Computed values

r2SCAN+rVV10 gives a surface O atom (bonded to 3 Ru, and to Hf of the adsorbate; 0.2 Å above the adsorbate-free surface's top heavy atom) beside reacted HfCp2Me2 (split into C11H13Hf (on O) and CH3 (on Ru)) on Ru(0001), with a quarter layer of O in hcp hollows (2×2) (coverage 0.99 per nm²) (remark: other products may be lower) a minimum O–Ru bond length of 2.10 Å, a longest O–Ru bond length of 2.15 Å and an O–Hf bond length to the adsorbate of 2.08 Å.